First-principles data

HSE06 hybrid DFT run on In3Al2P2As3 (space group Cm), Pb substituting for In (next to 1 As and 3 P), 1 in 9 (remark: doubtful) finished: total spin magnetic moment of the cell = 0.500 μB, largest atomic spin magnetic moment = 0.056 μB
r2SCAN+D3(BJ) run on SnPtSe4 (space group P-3m1), neutral Se vacancy (next to 3 Sn), 24-atom cell finished: mean density of states in a window of roughly ±0.4 eV centred on EF = 0.090 states/eV per atom
PET-OMat-S (machine-learned potential) run on trigonal ordered In0.5Ga0.5P (space group P3m1), (11-20) slab, 6.1 Å film finished: surface energy σ = 0.57 J m-2
DFT (PBEsol) run on rhombohedral Ag3AsS3 (space group R3c), neutral As_i, 28-atom cell finished: theoretical maximum gap around the Fermi energy = 0.691 eV, theoretical HOMO-LUMO gap = 0.000 eV; vs measured: undoped Ag3AsS3 (R3c): band gap = 2.0 eV (approximate)
HSE06@PBE run on rhombohedral PbSnSeTe (space group R3m), (11-20) slab, 4.5 Å film finished: VBM depth below vacuum = 5.00 eV
PBE+D3(BJ) run on rhombohedral ReSSe (space group R3m), two-dimensional crystal, 2 layers finished: cleaving energy = 0.66 J m-2
DFT (PBEsol) run on orthorhombic Ta2W2Mo (space group Fmm2) finished: unit-cell parameter a = 3.176 Å, cell parameter along the b axis = 4.563 Å, c lattice constant = 22.53 Å, calculated density = 16.79 g/cm³, mean distance to the closest neighbouring atom = 2.722 Å, minimum interatomic distance = 2.690 Å
PET-OMAD-S (machine-learned potential) run on tetragonal LaSn2Pb (space group P4/mmm) finished: atomic volume = 27.6 Å^3/atom
DFT (PBEsol) run on In2Al2P3As (space group Cm) finished: harmonic average of the effective mass of holes over crystal directions = 0.185 mₑ
DFT (PBEsol) run on Ca2P (space group R-3m), (10-11) surface, 3.5 Å film finished: mean density of states in a window of roughly ±0.2 eV centred on EF = 0.755 states/eV per atom
DFT (PBE) run on orthorhombic NbW (space group Cmme), (010) slab, 6.9 Å film finished: work function Φ = 4.67 eV
PET-OMAD-S (machine-learned potential) run on monoclinic Sc2Al3GaN6 (space group Cm) finished: bulk modulus B = 219 GPa
DFT (PBEsol) run on LaNbO4 (space group I41/a), neutral La vacancy, 24-atom cell finished: mean radial displacement of the defect's first coordination shell (positive outward) = 0.199 Å, largest displacement magnitude among host-lattice atoms = 0.413 Å
PBE0@PBE run on monoclinic ordered Ge0.5Si0.5O2 (space group Pc), (010) slab, 21.2 Å film finished: electron affinity χ = 4.16 eV
DFT (PBEsol) run on hexagonal CaGaGe (space group P6_3/mmc), Si_Ge, 1 in 12 finished: mean density of states in a window of roughly ±0.4 eV centred on EF = 0.204 states/eV per atom
revPBE+D3(BJ) run on Al4P2AsSb (space group R3m), (11-20) surface, 8.0 Å film finished: electron affinity χ = 4.19 eV